Calculated properties

r2SCAN run on tetragonal Mn6FePt intermetallic (P4/mmm) finished: absolute local spin moment on Fe including SOC = 2.67 Bohr magnetons, net μ_spin (SOC) = 9.83 μB per formula unit
r2SCAN run on tetragonal Cr2NiRh5 intermetallic (I4/mmm) finished: absorptive part of the interband relative permittivity at 3 eV = 21, absorptive part of the interband relative permittivity at 5 eV = 5.1
r2SCAN run on monoclinic Ti4CON2 (P2/m) finished: Vzz(C) = -0.22 ×10²¹ V/m², asymmetry parameter η of the C EFG tensor = 0.51, Vzz(O) = -0.35 ×10²¹ V/m², asymmetry parameter η of the O EFG tensor = 0.56, absolute value of the nuclear quadrupole coupling constant of oxygen = 0.219 MHz, O NQR frequency ν_NQR (highest line) = 0.062 MHz
r2SCAN run on orthorhombic ZrFe2CP (Cmcm) finished: occupied P 3p band center relative to the Fermi level = -5.53 eV
r2SCAN run on tetragonal lanthanum nickel gold germanide LaNiAuGe2 (P4/nmm) finished: heat of formation = -0.7 eV per atom
r2SCAN run on tetragonal Mg6InSn intermetallic (P4/mmm) finished: absorptive part of the interband relative permittivity at 0.5 eV = 45, absorptive part of the interband relative permittivity at 0.75 eV = 18, absorptive part of the interband relative permittivity at 1 eV = 38, absorptive part of the interband relative permittivity at 1.25 eV = 43, absorptive part of the interband relative permittivity at 1.5 eV = 37, absorptive part of the interband relative permittivity at 2 eV = 29
HSE06 run on Cd2MnPuO6 (R-3) finished: calculated E_gap = 2.4 eV
r2SCAN run on LiInW2O8 (C2/c) finished: elastic modulus c44 = 65.3 GPa, elastic modulus c55 = 61.0 GPa, elastic modulus c66 = 34.1 GPa, elastic modulus c15 = 6.6 GPa, elastic modulus c25 = -1.5 GPa, elastic modulus c35 = 12.4 GPa
r2SCAN run on orthorhombic Mg2PdZn intermetallic (Cmcm) finished: ratio of absorption cross-section to particle volume for a small sphere suspended in water at wavelengths of 400 to 700 nm = 19 μm²/μm³, ratio of absorption cross-section to particle volume for a small sphere suspended in water at wavelengths of 700 to 1350 nm = 3.5 μm²/μm³
r2SCAN run on monoclinic YZnB5O10 (P2_1/c) finished: minimum B–O interatomic distance = 1.34 Å, minimum Zn–O interatomic distance = 2.03 Å, minimum Y–O interatomic distance = 2.25 Å
r2SCAN run on Ni5Zn2Sb (I4/mmm) finished: K0 = 177 GPa
r2SCAN run on hexagonal CeHPo (P-6m2) finished: cohesive energy of the solid = 4.02 eV per atom, density = 8.26 g/cm³, formation energy with SOC = -1.127 eV per atom
r2SCAN run on Ta4NiGa (P4/mcc) finished: Ta 5d PDOS at EF (states/eV/Ta atom) = 0.59, Ni 3d PDOS at EF (states/eV/Ni atom) = 0.31, Ga 4s PDOS at EF (states/eV/Ga atom) = 0.009, Ga 4p PDOS at EF (states/eV/Ga atom) = 0.057
r²SCAN+U run on monoclinic rubidium molybdenum fluoride Rb3MoF6 (P2_1/c) finished: saturation magnetic polarisation Js = 0.18 T
r2SCAN run on orthorhombic LaNi3Cu intermetallic (Imma) finished: closest Ni–Ni contact distance = 2.35 Å, minimum Ni–Cu interatomic distance = 2.38 Å, minimum La–Ni interatomic distance = 2.97 Å
r2SCAN run on hexagonal La3Mg3PdAu2 intermetallic (P-62m) finished: absorptive part of the interband relative permittivity at 0.5 eV = 76, absorptive part of the interband relative permittivity at 0.75 eV = 43, absorptive part of the interband relative permittivity at 1 eV = 30, absorptive part of the interband relative permittivity at 1.25 eV = 23, absorptive part of the interband relative permittivity at 1.5 eV = 25, absorptive part of the interband relative permittivity at 2 eV = 14
r2SCAN run on Y4Cu3Ag (Pmmm) finished: 450 nm reflectance = 34 %, 550 nm reflectance = 38 %, 633 nm reflectance = 49 %, 650 nm reflectance = 53 %
r²SCAN shifted to the HSE06 gap run on monoclinic calcium metatantalate (C2/m) finished: static index of refraction (electronic only) = 1.93, high-frequency dielectric constant = 3.71, refractive index at a wavelength of 589 nm = 1.96, double refraction at long wavelengths = 0.138, Δn(589 nm) = 0.147, Abbe number Vd = 42
r²SCAN+rVV10 run on monoclinic Sb3O4F (Cc) finished: energy above hull (E_hull) = 30 meV/atom, cohesive energy of the solid = 4.19 eV per atom, density = 5.49 g/cm³, formation energy with SOC = -1.591 eV per atom
r²SCAN+U run on triclinic ZnCoO(PO4) (P-1) finished: average Bader volume of Zn = 9.6 Å^3, average Bader volume of Co = 7.9 Å^3, average Bader volume of P = 2.8 Å^3, average Bader volume of O = 13.3 Å^3
r2SCAN run on monoclinic Sr2Pd2Al intermetallic (C2/c) finished: average Bader volume of Sr = 20.4 Å^3, average Bader volume of Pd = 31.1 Å^3, average Bader volume of Al = 19.2 Å^3
r2SCAN run on monoclinic Y4Fe4Al intermetallic (C2/m) finished: heat of formation = 0.0 eV per atom
r²SCAN+rVV10 run on monoclinic C12H11BrO2 (P2_1) finished: Vzz(Br) = 73.1 ×10²¹ V/m², asymmetry parameter η of the Br EFG tensor = 0.09, absolute value of the nuclear quadrupole coupling constant of bromine = 546 MHz, Br NQR frequency ν_NQR (highest line) = 273 MHz
r²SCAN+U run on triclinic CoFeP2O7 (P1) finished: volume = 11 A^3/atom
r2SCAN run on monoclinic Pd4AgBi intermetallic (C2/m) finished: heat of formation = -0.2 eV per atom
r²SCAN+rVV10 run on monoclinic mercury cadmium selenide HgCdSe2 (Cm) finished: K0 = 53 GPa
r2SCAN run on orthorhombic calcium aluminum arsenide CaAlAs (Pnma) finished: calculated E_gap = 0.0 eV
r2SCAN run on tetragonal Ti3MoZn2 intermetallic (P4/mmm) finished: Ti 3d PDOS at EF (states/eV/Ti atom) = 1.05, Mo 4d PDOS at EF (states/eV/Mo atom) = 0.68, Zn 3d PDOS at EF (states/eV/Zn atom) = 0.017
r2SCAN run on YFeC (Imma) finished: Y 4d orbital occupancy per atom = 2.1, occupied Y 4d band center relative to the Fermi level = -2.36 eV, Fe 3d orbital occupancy per atom = 6.6, occupied Fe 3d band center relative to the Fermi level = -2.84 eV, C 2p orbital occupancy per atom = 3.4, occupied C 2p band center relative to the Fermi level = -3.98 eV
r²SCAN+U run on rhombohedral sodium manganese gallium oxide Na3MnGa3O8 (R-3m) finished: minimum Mn–O interatomic distance = 1.92 Å, minimum Ga–O interatomic distance = 1.99 Å, minimum Na–O interatomic distance = 2.36 Å
HSE06 run on monoclinic Hg2VO3(AsO4) (Cm) finished: calculated direct band gap = 3.71 eV, calculated band gap in the presence of spin-orbit coupling = 2.95 eV, calculated Eg^dir (with SOC) = 3.64 eV
r2SCAN run on orthorhombic lanthanum nickel hafnium nitride LaNiHf2N4 (Cmcm) finished: absolute local spin moment on Ni including SOC = 0.70 Bohr magnetons, net μ_spin (SOC) = 0.94 μB per formula unit